{"formula": "AlH2(N(CH3)3)* → AlH(N(CH3)3)* + H* on Al-terminated RuAl(100)", "xc": "RPBE//rev-vdW-DF2", "remark": "this method puts whole depositions too far uphill", "ΔE of reaction with adsorbates at infinite separation [eV]": 0.51}
{"formula": "TiN(111), with a full layer of O in the places of the next N, and H on one O in three", "case": "Cl atom (bonded to Mo; one of 2 alike) of intact adsorbed MoOCl4, coverage 1.08 per nm²", "xc": "PBEsol ΔSCF on r2SCAN+rVV10 geometries", "remark": "not checked against measurements; an idealized termination; a bond of the surface opens; a charge-transfer final state, so the main line may lie higher", "Cl 2p3/2 binding energy shift relative to Cl bonded to Mo in gas-phase MoOCl4 (work function of the adsorbate-free surface added) [eV]": -4.09}
{"formula": "gas-phase dissociation GaMeCl2 → GaMeCl + Cl", "xc": "B2GP-PLYP-D3(BJ)//ωB97X-D3(BJ)", "remark": "not checked against measurements", "bond dissociation energy (BDE) at 0 K [eV]": 4.36}
{"formula": "pair of neutral Mn and Rb atoms in vacuum", "case": "lowest electronic state found, spin-unrestricted", "xc": "scalar-relativistic r2SCAN", "excess of α over β electrons at an interatomic distance of 0.25 Å": 0.00, "excess of α over β electrons at an interatomic distance of 0.3 Å": 0.00, "excess of α over β electrons at an interatomic distance of 0.35 Å": 4, "excess of α over β electrons at an interatomic distance of 0.4 Å": 4, "excess of α over β electrons at an interatomic distance of 0.45 Å": 4, "excess of α over β electrons at an interatomic distance of 0.5 Å": 0.00}
{"formula": "tetragonal PbTiO3", "sg": "P4mm, No. 99", "case": "Ru_Ti center", "xc": "HSE", "nearest-neighbour Ru–O distance, charge state +1 [Å]": 1.78, "off-center displacement of Ru (charge state +1) [Å]": 0.30, "nearest-neighbour Ru–O distance, charge state 0 [Å]": 1.78, "off-center displacement of Ru (charge state 0) [Å]": 0.27, "nearest-neighbour Ru–O distance, charge state -1 [Å]": 1.94, "off-center displacement of Ru (charge state -1) [Å]": 0.32}
{"formula": "unsupported (101) nanosheet comprising 8 cationic layers of orthorhombic Pca21-HfO2", "case": "polar axis c, with 3 HF taken up on each face per 36 Å² cell", "xc": "r2SCAN+rVV10", "remark": "not checked against measurements; it may have no barrier to the lower form; only metastable", "layer-averaged bond length for cation layer 1 (layer 1 at the positive polar face) [Å]": 2.073, "layer-averaged bond length for cation layer 2 (layer 1 at the positive polar face) [Å]": 2.115, "layer-averaged bond length for cation layer 3 (layer 1 at the positive polar face) [Å]": 2.123, "layer-averaged bond length for cation layer 4 (layer 1 at the positive polar face) [Å]": 2.122, "layer-averaged bond length for cation layer 5 (layer 1 at the positive polar face) [Å]": 2.118, "layer-averaged bond length for cation layer 6 (layer 1 at the positive polar face) [Å]": 2.104}
{"formula": "alpha-Al2O3", "sg": "R-3c, No. 167", "case": "Pd_Al center, in its lowest form at each charge", "xc": "DD-r2SCAN", "remark": "not checked against measurements", "(+1/0) level relative to the valence band maximum [eV]": 3.76, "linear pressure coefficient of ε(+1/0) − E_VBM [meV/GPa]": 14, "d(E_C − E_T)/dp, +1/0 level [meV/GPa]": 37}
{"formula": "Si0.5Ge0.5(100), with OH on each dimer's Si and H on its Ge, on alternate sides of the row", "case": "etch step (*Ge)(*GeH)(*Si)Si(OH) + HF(g) + HF(g) → (*Ge)(*GeH)SiF(OH) + *SiH + HF(g) (HF breaking the Si-Si back bond, with a second HF as the proton's relay), at the Si that starts bonded to O at 1.66, Si at 2.36, Ge at 2.40 and Ge at 2.47 Å, whose 2.36 Å bond breaks, 1.22 nm² cell", "xc": "HSE06-D3(BJ)//r2SCAN+rVV10", "remark": "r2SCAN+rVV10 missed its lab check on barriers; one random arrangement of the alloy", "activation energy from the adsorbed state [eV]": 1.71, "transition state energy E_TS referenced to the free reactants [eV]": 0.38, "backward barrier from the surface-bound products [eV]": 1.53}
{"formula": "the reaction Al(CH3CH(CH2)CH3)Cl2* → AlCl2* + CH3CH(CH2)CH3* on Al/Ir-terminated IrAl(110)", "xc": "harmonic transition-state theory on r2SCAN+rVV10//rev-vdW-DF2", "remark": "the same calculation in rev-vdW-DF2 missed its lab check on barriers; an earlier saddle may be higher", "base-10 logarithm of the forward reaction rate constant in s⁻¹ at 200 °C": 13.0, "base-10 logarithm of the forward reaction rate constant in s⁻¹ at 300 °C": 12.9, "base-10 logarithm of the forward reaction rate constant in s⁻¹ at 400 °C": 12.8, "common logarithm of the rate constant of the back reaction in s⁻¹ per site, at 300 °C and unit coverages": 10.1, "log₁₀ of the surface reaction probability per collision from the gas phase at 300 °C": 0.0}
{"formula": "gas-phase dissociative electron attachment e⁻ + nPrCHO → CH2CHO⁻ + C2H5", "case": "parent molecule: butanal", "xc": "r2SCAN-D4//ωB97X-D3(BJ)", "remark": "not checked against measurements", "0 K thermochemical limit for the reaction [eV]": 1.37}
{"formula": "(110) face of Mo carrying half a monolayer of O adatoms in threefold hollows with 2×1 periodicity, following adsorptive uptake of 3.6 F per nm²", "case": "removal of one surface atom as MoOF4(g), 1.12 nm² cell", "xc": "r2SCAN+rVV10", "remark": "not checked against measurements; an upper bound", "minimum removal energy over the sites sampled, any ligands coming from the surface [eV]": 7.70}
{"formula": "Ti3AlC2 MAX phase", "case": "r2SCAN structure", "xc": "r²SCAN", "v_F (Fermi-surface average) [×10⁵ m/s]": 4.48}
{"formula": "α-cristobalite SiO2(101) slab with single (Q3) silanols at a coverage of 4.9 nm⁻²", "case": "C atom (bonded to H, 2 C and Y; one of 15 alike) of intact adsorbed YCp3, coverage 0.61 per nm²", "xc": "r2SCAN+rVV10", "bonded C–H distance [Å]": 1.08, "carbon–carbon bond length [Å]": 1.41, "bonded C–Y distance [Å]": 2.73, "height above the topmost non-hydrogen atom of the adsorbate-free surface [Å]": 3.5}
{"formula": "(101) surface of anatase TiO2, initially clean, following adsorption of 2.6 HBr nm⁻²", "case": "1.16 nm² cell", "xc": "HSE06//r2SCAN+rVV10", "shift of the vacuum level from the unmodified surface, relative to the potential deep in the slab [eV]": 0.70}
{"formula": "AlN", "sg": "P63mc", "case": "recoiling N atom, wurtzite structure, bonded to 4 Al, 192-atom cell at 0 K, kicked along [-0.37 1 -0.63 0.32], 20° from pointing at a bonded neighbour, on a line that passes 0.7 Å from the Al atom 1.8 Å ahead", "xc": "r2SCAN molecular dynamics", "maximum displacement of the primary knock-on atom after a recoil of 11.9 eV [Å]": 0.81, "maximum displacement of the primary knock-on atom after a recoil of 17.2 eV [Å]": 1.07, "maximum displacement of the primary knock-on atom after a recoil of 20.6 eV [Å]": 1.30, "maximum displacement of the primary knock-on atom after a recoil of 24.8 eV [Å]": 2.12, "maximum displacement of the primary knock-on atom after a recoil of 29.7 eV [Å]": 2.65, "maximum displacement of the primary knock-on atom after a recoil of 35.7 eV [Å]": 2.64}
{"formula": "Ga2O3 (amorphous)", "case": "O atom (bonded to 2 Ga; to 3 Ga without the defect; 1.43 Å from the defect) at interstitial H (charge -1; as a hydroxyl; nearest metals Ga at 2.5 Å, Ga at 2.6 Å, Ga at 2.6 Å, Ga at 2.7 Å and Ga at 3.0 Å)", "xc": "r²SCAN", "remark": "not checked against measurements; a learned potential made the glass; metals trap two of the electrons, and in HSE06 such forms are almost never as stable as charge +1; without the cell's charged background, about 0.2 eV higher per unit of positive charge; with the core hole its sign may differ", "initial-state O 1s core-level shift (CLS) from the mean O binding energy in the defect-free film [eV]": -0.57, "initial-state ΔBE(O 1s) vs. the same atom without the defect [eV]": -1.40}